DFT results

r²SCAN+SOC run on CrTaSiC3 (P3m1) finished: magnetic moment per atom = 0.40 μB/atom
LDA run on ZrMn2S6 (P-3m1) finished: magnetic moment per atom = 0.65 μB/atom
HSE06 run on ordered Ni5Sn0.5Ge0.5 (C2/m) (remark: doubtful: it relaxed to a cell whose proportions differ from the given one's by over 8%) finished: magnetic moment per atom = 0.54 μB/atom
r²SCAN+SOC run on SnNi8 (I4/mmm) finished: magnetic moment per atom = 0.44 μB/atom
PBEsol+U+SOC run on GaVF6 (R-3), biaxial ε∥ = +2.25%, (0001) plane finished: magnetic moment per atom = 0.25 μB/atom
PBEsol+U run on NiPtF6 (R-3), +1.5% biaxial strain in the (10-10) plane, other dimensions held finished: magnetic moment per atom = 0.25 μB/atom [lab value: unstrained NiPtF6 (LiSbF6 type, R-3): saturation moment per atom 0.136 μB (4.2 K, magnetization vs 1/H)]
AM05+SOC run on Rh4Cr (I4/m), +1% strain applied along the [100] axis finished: magnetic moment per atom = 0.31 μB/atom
HSE06 run on Au2Mn (I4/mmm) finished: magnetic moment per atom = 1.46 μB/atom [lab value: saturation moment per atom 1.13 μB (tetragonal, in a saturating field, field-induced ferromagnetic state, fields up to 300 kOe, pulsed-field magnetization)]
TASK run on Mn4CdSe4Te (Cm) (remark: not the ground state) finished: magnetic moment per atom = 2.00 μB/atom
HSE06 run on AgNi3N (Pm-3m) finished: magnetic moment per atom = 0.26 μB/atom
PBEsol run on Ag3AuNi2 (P4/mmm) finished: magnetic moment per atom = 0.06 μB/atom
optB88-vdW+U run on ilmenite-type NiMnO3, biaxial ε∥ = -2%, (0001) plane finished: magnetic moment per atom = 0.20 μB/atom [lab value: unstrained NiMnO3 (R-3): saturation moment per atom 0.088 μB (298 K, room temperature, not ground state)]
HSE06 run on Fe3Pt (R-3m) finished: magnetic moment per atom = 2.33 μB/atom [lab value: Fe3Pt (Cu3Au (L1_2) type, ordered, Pm-3m): saturation moment per atom 2.2 μB (extrapolated to 0 K, magnetization)]
SCAN+rVV10 run on Rh7Co (Fm-3m) (remark: not the ground state) finished: magnetic moment per atom = 0.44 μB/atom
HSE06 run on RhMn (Pm-3m) finished: magnetic moment per atom = 2.51 μB/atom
HSE06+D3(BJ) run on MoTiV2S8 (Pmm2) finished: magnetic moment per atom = 0.15 μB/atom
HISS run on FeGa2Te4 (P-42m), -3.6% uniaxial strain along [001] (remark: not the ground state) finished: magnetic moment per atom = 0.57 μB/atom
r2SCAN run on GdMnFeSi2 (I-4m2) (remark: doubtful) finished: magnetic moment per atom = 1.88 μB/atom
AM05 run on FeReMn2B4 (Pm) finished: magnetic moment per atom = 0.74 μB/atom
r2SCAN run on Ni2CoPt6Zn3 (C2/m) (remark: doubtful) finished: magnetic moment per atom = 0.39 μB/atom
LDA+SOC run on MgNiCoMn (F-43m) finished: magnetic moment per atom = 1.02 μB/atom
LDA run on VSn3S7Te (P3m1) finished: magnetic moment per atom = 0.10 μB/atom
PBEsol run on VWS3Se (P3m1), biaxial ε∥ = +1.5%, (0001) plane finished: magnetic moment per atom = 0.12 μB/atom
BLYP run on NiRhCo8 (P4/m) finished: magnetic moment per atom = 1.49 μB/atom